compound & symmetry & functional & bulk elastic modulus [GPa] & experimental value \\
\hline
YPdSb$_{2}$ & P4/nmm & r²SCAN & 74 & - \\
Sr$_{2}$ScTaO$_{6}$ & Fm$\bar{3}$m & r²SCAN & 169 & - \\
boron carbide & Cm & r²SCAN & 246 & B4C (R-3m): bulk modulus = 253.7 GPa (298 K) \\
LaMgZn$_{2}$In & I$\bar{4}$m2 & r²SCAN & 63 & - \\
Y$_{2}$IrAl$_{3}$ & P6$_{3}$/mmc & r²SCAN & 112 & - \\
FrYTe2 & R-3m & r2SCAN+rVV10 & 31 & - \\
Zr$_{2}$Ta$_{4}$Al$_{3}$C$_{3}$ & C2/c & r²SCAN & 179 & - \\
Y$_{4}$BiN$_{3}$ & P6$_{3}$/mmc & r²SCAN & 124 & - \\
Na2Dy2B2TeO10 & P21/c & r²SCAN & 110 & - \\
Ti$_{4}$AuSiN$_{2}$ & P$\bar{6}$m2 & r²SCAN & 192 & - \\
LaYZnGa & F$\bar{4}$3m & r²SCAN & 60 & - \\
LaNi$_{2}$GaGe & P4/nmm & r²SCAN & 116 & - \\
CaNbF$_{7}$ & P2$_{1}$/m & r²SCAN & 64 & - \\
SrCaZnAs2 & Cmc21 & r2SCAN+rVV10 & 51 & - \\
C$_{18}$H$_{22}$N$_{2}$O$_{6}$ & C2 & r2SCAN+rVV10 & 12 & - \\
MnCo$_{5}$ & P4/mmm & r²SCAN & 186 & - \\